DFT results

HCl-mediated Al–N bond scission in the AlN model cluster AlCl2(H2O)-NHAl(OH)2(H2O) in water, explicit solvation by 3 extra waters, 1 molar etchant in preassociated form, bond from metal to entering group formed first / ωB97M-V/SMD//B3LYP-D4 (remark: this method missed its lab check; includes the metal's uptake of water; the metal may hold too few waters; forms with a further bridge, which can be much lower, were left out) / ΔE‡_el (separated reactants → TS1, Al-Cl bond formation): -81.7 kJ mol⁻¹ / Eel(intermediate) − Eel(separated reactants) with the bond intact and a new non-H2O ligand on the metal: -98.1 kJ mol⁻¹ / electronic energy of the aluminum–nitrogen bond cleavage transition state (TS2) referenced to the infinitely separated reactants: -35.2 kJ mol⁻¹ / electronic energy of the exit-channel complex relative to the separated-reactant asymptote: -137.2 kJ mol⁻¹
the aqueous oxidation of the Si-Si bond of SiH3-SiH3 (a cluster model of silicon) by H2O2 with HCl, 3 further explicit waters, etchant at 1 mol/L, its parts already together, multistep oxidation / ωB97M-V/SMD//B3LYP-D4 (remark: this method missed its lab check; the vibrations don't confirm a saddle) / ΔE‡_el (separated reactants → TS1, Si-O bond formation): 93.2 kJ mol⁻¹
aqueous Ge-Sn scission with F⁻ as the etching species (GeH2(OH)-SnH3 cluster for GeSn), reactants plus 3 explicit H2O, etchant conc. 1 M, direct non-adduct route / ωB97M-V/SMD//B3LYP-D4 (remark: this method missed its lab check) / electronic energy of the first transition state relative to the separated reactants (Ge-F forms, Ge-O forms and Ge-Sn breaks): 50.2 kJ/mol / electronic energy of the hydrogen-transfer transition state (TS2) referenced to the infinitely separated reactants: 65.7 kJ mol⁻¹